[r2SCAN] La-Y-Au compound LaY2Au6 (Immm, orthorhombic): average QTAIM charge of La = 1.67 e, average QTAIM charge of Y = 1.82 e, average QTAIM charge of Au = -0.89 e
[r2SCAN] yttrium scandium hafnium arsenide Y2ScHfAs4 (P2/m, monoclinic): average QTAIM charge of Y = 1.77 e, average QTAIM charge of Sc = 1.67 e, average QTAIM charge of Hf = 1.84 e, average QTAIM charge of As = -1.76 e
[r2SCAN] Ba2LaCu4O8 (Cmmm): average QTAIM charge of Ba = 1.57 e, average QTAIM charge of La = 2.11 e, average QTAIM charge of Cu = 1.10 e, average QTAIM charge of O = -1.21 e
[r²SCAN+rVV10] radium strontium telluride RaSr5Te6 (C2/m, monoclinic): average QTAIM charge of Ra = 1.42 e, average QTAIM charge of Sr = 1.49 e, average QTAIM charge of Te = -1.48 e
[r²SCAN+rVV10] calcium lanthanum bismuth nitride CaLa2BiN (P4/mmm, tetragonal): average QTAIM charge of Ca = 1.30 e, average QTAIM charge of La = 1.27 e, average QTAIM charge of Bi = -1.93 e, average QTAIM charge of N = -1.91 e
[r2SCAN] Pt-Hg compound PtHg4 (Im-3m, cubic): average QTAIM charge of Pt = -0.40 e, average QTAIM charge of Hg = 0.10 e
[r2SCAN] yttrium scandium hafnium nitride YScHf2N4 (Imma, orthorhombic): average QTAIM charge of Y = 1.81 e, average QTAIM charge of Sc = 1.75 e, average QTAIM charge of Hf = 2.17 e, average QTAIM charge of N = -1.98 e
[r2SCAN] La-Y-Al compound LaY3Al8 (R3m, rhombohedral): average QTAIM charge of La = 1.02 e, average QTAIM charge of Y = 1.40 e, average QTAIM charge of Al = -0.65 e
[r²SCAN+U+rVV10] vanadium iodide VI3 (C2/c, monoclinic): average QTAIM charge of V = 1.42 e, average QTAIM charge of I = -0.47 e
[r2SCAN] lanthanum zinc carbide LaZnC (C2/m, monoclinic): average QTAIM charge of La = 1.63 e, average QTAIM charge of Zn = -0.60 e, average QTAIM charge of C = -1.02 e
[r2SCAN] Sc-Zn-Ga compound Sc3ZnGa (Cmcm, orthorhombic): average QTAIM charge of Sc = 1.17 e, average QTAIM charge of Zn = -1.42 e, average QTAIM charge of Ga = -1.83 e
[r²SCAN+rVV10] LiTlHg2Br6 (C2/c): average QTAIM charge of Li = 0.90 e, average QTAIM charge of Tl = 0.70 e, average QTAIM charge of Hg = 0.73 e, average QTAIM charge of Br = -0.51 e
[r2SCAN] RuSi (P21/c): average QTAIM charge of Ru = -0.70 e, average QTAIM charge of Si = 0.70 e
[r²SCAN+U+rVV10] rubidium silver manganese bromide RbAg2MnBr6 (P1, triclinic): average QTAIM charge of Rb = 0.86 e, average QTAIM charge of Ag = 0.60 e, average QTAIM charge of Mn = 1.34 e, average QTAIM charge of Br = -0.57 e
[r2SCAN] AlAsHf4N2 (P-6m2, hexagonal): average QTAIM charge of Hf = 1.60 e, average QTAIM charge of Al = -0.90 e, average QTAIM charge of As = -1.50 e, average QTAIM charge of N = -2.00 e
[r2SCAN] sodium cerium hafnium sulfide Na3Ce2HfS6 (C2/m, monoclinic): average QTAIM charge of Na = 0.87 e, average QTAIM charge of Ce = 1.79 e, average QTAIM charge of Hf = 2.16 e, average QTAIM charge of S = -1.39 e
[r²SCAN+rVV10] C18H18BNO (P-1, triclinic): average QTAIM charge of C = -0.01 e, average QTAIM charge of H = 0.04 e, average QTAIM charge of B = 2.02 e, average QTAIM charge of O = -1.16 e, average QTAIM charge of N = -1.53 e
[r²SCAN+U] calcium vanadium fluoride CaVF6 (P-1, triclinic): average QTAIM charge of Ca = 1.73 e, average QTAIM charge of V = 2.47 e, average QTAIM charge of F = -0.70 e
[r2SCAN] O5PRh (C2/c, monoclinic): average QTAIM charge of Rh = 1.94 e, average QTAIM charge of P = 3.87 e, average QTAIM charge of O = -1.16 e
[r2SCAN] Y-Pd-In compound Y2PdIn3 (Pmm2, orthorhombic): average QTAIM charge of Y = 1.61 e, average QTAIM charge of Pd = -1.21 e, average QTAIM charge of In = -0.67 e
[r²SCAN+U] BaCoCuO5Y (P4/nmm, tetragonal): average QTAIM charge of Ba = 1.58 e, average QTAIM charge of Y = 2.25 e, average QTAIM charge of Cu = 1.11 e, average QTAIM charge of Co = 1.58 e, average QTAIM charge of O = -1.30 e
[r2SCAN] Co3Si (Fm-3m): average QTAIM charge of Co = -0.08 e, average QTAIM charge of Si = 0.23 e
[r2SCAN] iron boride Fe2B3 (P63/mmc, hexagonal): average QTAIM charge of Fe = 0.28 e, average QTAIM charge of B = -0.19 e
[r2SCAN] Rh-Pd-Pt compound RhPdPt (P3m1, trigonal): average QTAIM charge of Rh = 0.12 e, average QTAIM charge of Pd = 0.02 e, average QTAIM charge of Pt = -0.14 e